m-HfO2(001)/a-SiO2 heterostructure, Hf atom (bonded to 5 O at 1.96 to 2.40 Å; 1.8 Å from the defect's centre; 1.3 Å into the monoclinic HfO2 from the interface) at an O vacancy (charge -2; 2.5 Å into the monoclinic HfO2 from the interface) in a stack; PBEsol ΔSCF on HSE06 geometries (remark: atoms' shifts narrowly missed their lab check; one small model of the interface; the frozen core made Hf's shifts 21% too large in test molecules); ΔBE of Hf 4f (reference: mean line inside monoclinic HfO2, defect absent) -2.24 eV; initial-state term of ΔEB(Hf 4f) relative to the mean EB inside defect-free monoclinic HfO2 -1.61 eV; final-state term of ΔEB(Hf 4f) relative to the mean EB inside defect-free monoclinic HfO2 -0.63 eV
amorphous HfO2 on amorphous InGa3Zn2O8, Hf atom (bonded to 7 O at 2.00 to 2.44 Å; 3.0 Å from the defect's centre; 3.1 Å into the amorphous HfO2 from the interface) at an O vacancy (charge +2; 1.1 Å into the amorphous HfO2 from the interface) in a stack; PBEsol ΔSCF on HSE06 geometries (remark: atoms' shifts narrowly missed their lab check; one small model of the interface; includes a wider rearrangement of the stack; the frozen core made Hf's shifts 21% too large in test molecules); Hf 4f XPS peak shift toward higher binding energy from the average position inside the amorphous HfO2 before the defect is introduced 0.55 eV; initial-state component of the Hf 4f binding-energy shift, referenced to the average peak position inside the pristine a-HfO2 0.60 eV; core-hole relaxation contribution to the Hf 4f chemical shift vs. the defect-free a-HfO2 interior average -0.05 eV
monoclinic hafnium oxide, Al atom occupying a Hf lattice site neighboring a S atom occupying an O lattice site, charge -1, on the O site with 4 Hf at 2.14 to 2.25 Å, atom: Hf with 6 O at 2.02 to 2.25 Å and 1 S at 2.48 Å, 2.5 Å from the defect; HSE06 ΔSCF on r2SCAN geometries (remark: such values missed their lab check, which had only other elements; the frozen core may make Hf's shifts 10 to 20% too large); Hf 4f BE shift vs. pristine crystal -0.63 eV
amorphous HfO2/amorphous InGaZn4O7 heterostructure, Hf atom (bonded to 5 O at 2.03 to 2.22 Å and 1 N at 2.34 Å; bonded to the added N; 0.4 Å into the amorphous HfO2 from the interface) at an O vacancy with added N (charge +1; 0.2 Å into the amorphous HfO2 from the interface) in a stack; r2SCAN ΔSCF on HSE06 geometries (remark: atoms' shifts narrowly missed their lab check; one small model of the interface; the frozen core made Hf's shifts 21% too large in test molecules); Hf 4f XPS peak shift toward higher binding energy from the average position inside the amorphous HfO2 before the defect is introduced 0.14 eV